In3Al2P3Sb2 in Imm2
functional: r²SCAN+D3(BJ)
V/N: 26.3 A^3/atom

Ru2PtIn intermetallic in I4/mmm
functional: SG4
V/N: 15.1 A^3/atom

MgIr4Zn2Ga intermetallic in P4/mmm
functional: DFT (r2SCAN)
phonon contribution to the basal-plane electrical resistivity at 300 K: 4.729 μΩ·cm
c-axis resistivity due to electron-phonon scattering at 300 K: 5.092 μΩ·cm
electron-phonon coupling strength λ: 0.206
conduction-electron mean free path at 300 K: 19.10 nm

TaMo2SiC4 in P3m1
functional: SevenNet-l3i5 (machine-learned potential)
remark: doubtful: it relaxed to a cell whose proportions differ from the given one's by over 8%
B0: 234 GPa

dysprosium platinum bismuth antimonide Dy4Pt4BiSb3 in P-43m
functional: PBEsol+U+SOC
remark: doubtful: it includes the strain energy of another functional's geometry
alloy formation enthalpy from the F-43m parent compounds DyPtSb and DyPtBi: 8.608 meV atom⁻¹

YLuVAsO8 in I-4m2
functional: DFT-PBEsol
Debye temperature ΘD from the average sound velocity: 450.5 K

KSe (dipotassium diselenide) in Immm
functional: DFT (r2SCAN)
lattice parameter along the a axis: 5.002 Å
b: 6.589 Å
c-axis length: 8.974 Å
density ρ: 2.652 g/cm3
mean nearest-neighbour distance: 2.877 Å

MnPd2In intermetallic in Fm-3m, biaxially strained by +0.75% in the (001) plane
functional: LAK
magnetic moment: 1.09 μB per atom